Computed values

Task: estimate the r2SCAN result for hexagonal TaWTe4 in P-6m2 (remark: doubtful: it includes the strain energy of another functional's geometry).
Answer: formation energy -0.24 eV per atom

Q: What does PBEsol give for pyrite-type palladium diantimonide (remark: doubtful: it includes the strain energy of another functional's geometry)?
A: The formation energy is -0.30 eV per atom.

Q: What does PBEsol give for Y3TaO7 in Cmcm (remark: doubtful: it includes the strain energy of another functional's geometry)?
A: The formation energy is -3.49 eV per atom.

Task: estimate the r2SCAN result for rhombohedral InScO3 in R3c.
Answer: formation energy -2.81 eV per atom

Q: What does PBE+D3(BJ) give for an isolated sheet of monoclinic MoReS2Se2 in Cm (1 layer)?
A: The formation energy is -0.45 eV per atom.

Q: What does r²SCAN+rVV10 give for an isolated sheet of rhombohedral GeBiSbSe4 in R3m (1 layer) (remark: doubtful: it includes the strain energy of another functional's geometry)?
A: The formation energy is -0.24 eV per atom.

Task: estimate the PBE result for monoclinic SnGe2Si3N8 in Pm (remark: doubtful: it includes the strain energy of another functional's geometry).
Answer: formation energy -0.44 eV per atom

Q: What does rVV10 give for a sheet of TaMo3Se8 in Cm (1 layer)?
A: The formation energy is -0.52 eV per atom.

Task: estimate the PBE result for NaAlI4 in Pnma (remark: doubtful: it includes the strain energy of another functional's geometry).
Answer: formation energy -1.03 eV per atom

Q: What does rVV10 give for orthorhombic MgSn4GeO6 in Pmm2?
A: The formation energy is -1.56 eV per atom.

Q: What does PBEsol give for orthorhombic Ti4FeCo5Ga2 in Amm2 (remark: doubtful: it includes the strain energy of another functional's geometry)?
A: The formation energy is -0.40 eV per atom.

Task: estimate the WC result for hexagonal ZrCo6Si6 in P6/mmm.
Answer: formation energy -0.66 eV per atom

Task: estimate the rSCAN result for HgZnSeTe in P3m1 (remark: doubtful: it includes the strain energy of another functional's geometry).
Answer: formation energy -0.45 eV per atom

Q: What does PBE+D3(BJ) give for monoclinic Ba2CaB2O6 in C2/m (remark: doubtful: it includes the strain energy of another functional's geometry)?
A: The formation energy is -3.01 eV per atom.

Q: What does AM05 give for tetragonal SnGeO4 in P-421m (remark: doubtful: it includes the strain energy of another functional's geometry)?
A: The formation energy is -1.47 eV per atom.

Q: What does r2SCAN give for AgO4I in I41/a?
A: The formation energy is -0.16 eV per atom.

Q: What does PET-MAD-S 1.6 (machine-learned potential) give for monoclinic MgPd2PtN3F3 in Pm?
A: The formation energy is -0.58 eV per atom.

Task: estimate the PBEsol result for orthorhombic TiTaCo2Si2 in Pmn21.
Answer: formation energy -0.82 eV per atom

Task: estimate the rev-vdW-DF2 result for orthorhombic SnGeSeTe in Pmn21.
Answer: formation energy -0.23 eV per atom

Q: What does LAK give for trigonal InGaAs2 in P3m1 (remark: doubtful: it includes the strain energy of another functional's geometry)?
A: The formation energy is -0.41 eV per atom.

Task: estimate the PBE result for trigonal PbSnBi2 in P3m1.
Answer: formation energy 0.08 eV per atom

Task: estimate the PBE result for monoclinic Pt4NiPdSi3 in Pm.
Answer: formation energy -0.63 eV per atom

Task: estimate the r²SCAN+rVV10 result for trigonal Mg2CdAg3 in P-3m1 (remark: doubtful: it includes the strain energy of another functional's geometry).
Answer: formation energy -0.16 eV per atom

Task: estimate the PBEsol result for tetragonal BaCd11 in I41/amd.
Answer: formation energy -0.19 eV per atom